Calculated properties

Formula & Symmetry & experimental value & Theory & Result \\
\hline
triclinic ordered Na$_{1.5}$Li$_{0.5}$GeO$_{3}$ & P1 & - & r2SCAN & volume 13.0 Å3/atom \\
tetragonal ScVH$_{4}$ & I4$_{1}$/amd & - & HSE06 & computed bandgap 0.00 eV \\
orthorhombic PbAl$_{2}$Te$_{4}$ & Cccm & - & r²SCAN+rVV10 & ρ$_{calc}$ 5.69 g/cc; signed distance to the hull of all other phases (positive above) 16 meV per atom; cohesive energy (E$_{coh}$) 3.46 eV per atom \\
K2Mg3SiP4 & C222 & - & DD-RSH-CAM & computed difference between the lowest direct and fundamental band gaps (E$_{dir}$ − E$_{g}$) in DD-RSH-CAM 0.51 eV \\
SrTa4O11 & Cmmm & - & r2SCAN & E$_{f}$ -3.18 eV per atom \\
orthorhombic Cs$_{2}$KCdCl$_{5}$ & Pmc2$_{1}$ & - & r²SCAN+rVV10 & volume 33.7 Å3/atom \\
Li3Sn & R-3m & - & r2SCAN & ρ$_{calc}$ 3.23 g/cc; signed distance to the hull of all other phases (positive above) -4 meV per atom; cohesive energy (E$_{coh}$) 2.43 eV per atom; Fermi-level density of states 0.15 per eV per atom \\
hexagonal LaTe (lanthanum monotelluride) & P6$_{3}$/mmc & LaTe (cubic, Fm-3m): density = 6.68 g/cm³ (theoretical density) & PBE & ρ$_{calc}$ 6.41 g/cc; signed distance to the hull of all other phases (positive above) 19 meV per atom; cohesive energy (E$_{coh}$) 4.90 eV per atom; Fermi-level density of states 0.49 per eV per atom \\